Simulation summary

r2SCAN on HSE06 geometries run on rutile O2Sn, N atom occupying an O lattice site paired with a Sb atom occupying a Sn lattice site, charge +1, spin 1/2, about Cs symmetry, nucleus: Sn with 5 O at 2.04 to 2.13 Å and 1 N at 2.14 Å, 2.14 Å from the atom with the most spin (remark: the isotropic part lacks core polarization) finished: isotropic ¹¹⁹Sn hyperfine coupling constant A_iso = 320 MHz, axial component b of the tin-119 hyperfine tensor (A∥ = A_iso + 2b) = 10.3 MHz